At the DD-PBE0 on HSE06 geometries level, a vacancy on the O sublattice in α-quartz silica in #154 (charge +1, spin 1/2, about C1 symmetry, nucleus: O with 2 Si at 1.61 to 1.62 Å, 3.47 Å from the atom with the most spin) (remark: this charge is never the stable one) shows an isotropic ¹⁷O hyperfine coupling a of -2.41 MHz, an axial ¹⁷O hyperfine coupling b (A∥ = a + 2b) of -0.33 MHz, a quadrupole coupling eQVzz/h of ¹⁷O of -5.49 MHz and a net spin on the atom (in its Voronoi cell) of 0.001 electrons.